Compound & Space group & Case & Method & Result & measured \\
\hline
cesium tantalum sulfide (Cs₃TaS₄) & Pnma, #62 & - & r²SCAN+rVV10 & formation energy -1.55 eV/atom & - \\
SnS & P21/c & no spin & r²SCAN+rVV10 & formation energy -0.51 eV/atom & SnS (Pnma): formation enthalpy = -100.42 kJ/mol (298 K) \\
yttrium uranium nitride (Y₂UN₃) & Immm, #71 & - & r²SCAN & largest atomic moment 1.52 μB; magnetisation 0.00 T; size of the spin polarisation at Fermi level 0.00 %; lead of parallel spins over the best other order -46 meV per magnetic atom & - \\
Li₄Al₂SbTe₂I₃ & P4̄m2, #115 & - & r²SCAN+rVV10 & density 3.81 g/cm³; energy above competing phases 13 meV/atom; cohesive energy 3.16 eV/atom & - \\
intermetallic BaBe₁₃ & P6̄, #174 & - & r²SCAN & theoretical band gap 0.00 eV & - \\
Ni₁₈Ge₇Si₂ & P6̄m2, #187 & - & r²SCAN & density 8.57 g/cm³; energy above competing phases 4 meV/atom; cohesive energy 4.78 eV/atom; states at Fermi level 0.27 per eV per atom & - \\
NaAg₃Hg₂Ge₂S₈ & P4̄, #81 & - & a fit to the RPA's screening (on r²SCAN's bands) & inverse range of the screening 1.22 Å⁻¹ & - \\
MgIn9 & P2/m & - & r²SCAN+rVV10 & density 6.93 g/cm³; cohesive energy 2.60 eV/atom; states at Fermi level 0.409 per eV per atom & - \\
intermetallic PrMnNi₄ & F4̄3m, #216 & - & r²SCAN & volume 14.3 Å³/atom & - \\
MgSc₂Si₂O₈ & P2₁/c, #14 & - & r²SCAN & bulk modulus 117 GPa & - \\
Ba2Pd3Ag14 & R-3m & (01-12) surface & r²SCAN & work function 3.83 eV & - \\
Ti2Ni-type Hf₂Co(100) slab & - & NM calculation & r²SCAN & work function 3.63 eV & - \\